Computed values

## monoclinic As2 Ba1 Cu2 O2 Sr3 (Pm)
r2SCAN+rVV10 results
theoretical band gap: 0.7 eV

## Mn4NiAuN2 (P-6m2), (11-20) surface, 5.6 Å film
HSEsol results
theoretical band gap: 0.0 eV

## Ag2 Cu3, (101) film, about 8 Å thick, with In for the outermost Ag
DFT (r2SCAN) results
theoretical band gap: 0.0 eV

## Rb2ZrBr6 (Fm-3m)
B3PW91 results
theoretical band gap: 4.3 eV

## tetragonal Co1 Ta4 Zr1 (P4/mmm)
hybrid DFT (HSE06) results
theoretical band gap: 0.0 eV

## triclinic B1 Ga1 In2 N1 P3 (P1)
PBEsol+D3(BJ) results
theoretical band gap: 0.2 eV

## tetragonal Al1 Cu1 Nb1 Ni1 (I-4m2)
r2SCAN+rVV10 results
theoretical band gap: 0.0 eV

## hexagonal C12 Ca1 (P6/mmm), sheet, 1 layer
rev-vdW-DF2 results
theoretical band gap: 0.0 eV
lab value: bulk C12 Ca1 (simple cubic): band gap = 0 eV (a metal, no gap)

## Pd3Zn2Al2 (R-3m)
optB86b-vdW results
theoretical band gap: 0.0 eV

## Ba1 Ge3 Pd1, (100) film, about 9 Å thick, with Ni for the outermost Pd
DFT (r2SCAN) results
theoretical band gap: 0.0 eV

## monoclinic As1 Hg1 Sb1 Sn3 (P21/m), (010)-oriented surface, 8.2 Å film
HISS results
theoretical band gap: 0.0 eV

## rhombohedral Rh2 Ta3 V3 (R32), (10-10)-oriented surface, 6.0 Å film
hybrid DFT (HSE06) results
theoretical band gap: 0.0 eV

## orthorhombic C1 N2 Ti3 (Cmcm), (001)-oriented surface, 8.5 Å film
DFT (LDA) results
theoretical band gap: 0.0 eV

## orthorhombic Ba5 Ca1 (Amm2), (010)-oriented surface, 8.5 Å film
hybrid DFT (HSE06) results
theoretical band gap: 0.0 eV

## triclinic Cl2 Li1 (P-1), (100)-oriented surface, 7.0 Å film
HISS results
theoretical band gap: 5.2 eV

## rhombohedral Cr2 O11 Ta2 (R-3m), sheet, 1 layer
r2SCAN+rVV10 results
theoretical band gap: 2.3 eV